{"compound": "Ru2Rh3Ag3", "space_group": "#25", "method": "HSE06", "magnetic moment per atom [μB per atom]": 1.0}
{"compound": "stannite CuMn2InSe4", "system": "+1% uniaxial strain along [110], other dimensions held", "method": "LC-ωPBE", "magnetic moment per atom [μB per atom]": 0.0}
{"compound": "Co4Pt5Zn", "space_group": "#123", "method": "PBEsol", "magnetic moment per atom [μB per atom]": 0.9}
{"compound": "cubic CuRh2O4", "method": "SCAN", "magnetic moment per atom [μB per atom]": 0.1}
{"compound": "D019 WCo3", "system": "+1.2% biaxial strain in the (0001) plane", "method": "PBEsol", "magnetic moment per atom [μB per atom]": 0.2}
{"compound": "Pt4NiAg", "space_group": "#123", "system": "spins alternating (110) planes", "method": "BEEF-vdW", "magnetic moment per atom [μB per atom]": 0.0}
{"compound": "Mn2FePtNi8", "space_group": "Cm", "system": "+0.8% biaxial strain in the (100) plane", "method": "PBEsol", "magnetic moment per atom [μB per atom]": 1.2}
{"compound": "BaSrCo4O8", "space_group": "#147", "method": "r2SCAN", "magnetic moment per atom [μB per atom]": 0.0}
{"compound": "FeGeO2", "space_group": "#129", "system": "on the lattice of SnGeO2", "method": "r2SCAN+rVV10", "magnetic moment per atom [μB per atom]": 1.0}
{"compound": "Mg2In3MnS8", "space_group": "#166", "method": "MGGAC", "magnetic moment per atom [μB per atom]": 0.3}
{"compound": "Co2NiCu3Sn2", "space_group": "#6", "system": "-1% uniaxial strain along [001]", "method": "SOGGA11", "magnetic moment per atom [μB per atom]": 0.2}
{"compound": "Co2NiAg3", "space_group": "#156", "system": "+2% biaxial strain in the (0001) plane", "method": "OFR2", "magnetic moment per atom [μB per atom]": 0.7}
{"compound": "calcite-type MnCO3", "system": "-2% uniaxial strain along [0001]", "method": "PBEsol", "magnetic moment per atom [μB per atom]": 0.0}
{"compound": "Fe2Pd9Bi", "space_group": "P4/mmm", "method": "r2SCAN", "magnetic moment per atom [μB per atom]": 0.8}
{"compound": "Fe12Co3Ni", "space_group": "#221", "method": "HSE06", "magnetic moment per atom [μB per atom]": 2.5}
{"compound": "Ni5Si", "space_group": "#59", "system": "spins ferromagnetic", "method": "HSE06", "remark": "doubtful", "magnetic moment per atom [μB per atom]": 0.5}
{"compound": "VSnS3Se", "space_group": "#6", "system": "on the lattice of TaSnS3Se", "method": "EV93", "magnetic moment per atom [μB per atom]": 0.2}
{"compound": "TiMnTe4", "space_group": "C2/m", "method": "MS0", "magnetic moment per atom [μB per atom]": 0.6}
{"compound": "MoPt3Co2", "space_group": "#187", "method": "PBEsol", "magnetic moment per atom [μB per atom]": 0.7}
{"compound": "MnCrF5", "space_group": "#15", "method": "HSE06", "magnetic moment per atom [μB per atom]": 1.1}
{"compound": "ReWTe4", "space_group": "#164", "method": "r2SCAN+rVV10", "magnetic moment per atom [μB per atom]": 0.2}
{"compound": "C8H32B6CrO2", "space_group": "#14", "system": "at 6 GPa", "method": "DD-PBE0", "remark": "not the ground state; doubtful: the run may have ended in a false, metastable or unconverged electronic or spin state", "magnetic moment per atom [μB per atom]": 0.0}
{"compound": "Sr2CuSO6", "space_group": "#87", "method": "PBEsol", "magnetic moment per atom [μB per atom]": 0.1}
{"compound": "Rb2FeF5", "space_group": "#123", "system": "+3% uniaxial strain along [001]", "method": "r2SCAN", "magnetic moment per atom [μB per atom]": 0.0}
{"compound": "TiCo5Al4", "space_group": "#123", "method": "TM", "magnetic moment per atom [μB per atom]": 0.1}
{"compound": "Rb2VBr5", "space_group": "#107", "system": "-2.4% uniaxial strain along [001]", "method": "LDA", "magnetic moment per atom [μB per atom]": 0.2}
{"compound": "CoPtNi2Ag4", "space_group": "#107", "method": "MS-B86bl", "magnetic moment per atom [μB per atom]": 0.4}
{"compound": "Fe8Co4GaGe3", "space_group": "#215", "method": "HSE06", "magnetic moment per atom [μB per atom]": 1.8}
{"compound": "Cd2WVN4", "space_group": "#187", "method": "revTPSS", "magnetic moment per atom [μB per atom]": 0.1}
{"compound": "IrCoGa2", "space_group": "#123", "method": "r2SCAN", "magnetic moment per atom [μB per atom]": 0.1}
{"compound": "Ti2Pt6B", "space_group": "#225", "method": "PBEsol", "magnetic moment per atom [μB per atom]": 0.1}
{"compound": "CrCu2ZnN", "space_group": "#123", "system": "-1.5% biaxial strain in the (001) plane", "method": "PBEsol", "magnetic moment per atom [μB per atom]": 0.2}